First-principles data

Task: estimate the r2SCAN+D3(BJ) result for Cu4Sb4Se3STe4 (Pm, #6) (remark: doubtful: it includes the strain energy of another functional's geometry).
Answer: ΔE_mix vs. R-3m CuSbSeTe and R-3m CuSbSTe 0.277 meV/atom